Calculations on CuPdO2 (space group Pmmm) with r2SCAN+U yield a ρ of 7.16 g cm⁻³, an energy relative to the most stable decomposition products of 60 meV/atom and an electronic DOS g(EF) of 0.14 per eV per atom. With GGA-PBEsol, we obtain for Ti3WC4 (space group C2/m) a ρ of 7.85 g cm⁻³, an energy relative to the most stable decomposition products of 16 meV/atom and an electronic DOS g(EF) of 0.30 per eV per atom. With r²SCAN, we obtain for PdPo7O16 (space group P1) a ρ of 8.93 g cm⁻³, an energy relative to the most stable decomposition products of 36 meV/atom and an atomisation energy per atom of 3.67 eV/atom. With r²SCAN, we obtain for KMo3S3 (space group P6_3/m) a ρ of 4.68 g cm⁻³, an energy relative to the most stable decomposition products of -85 meV/atom and an atomisation energy per atom of 4.75 eV/atom.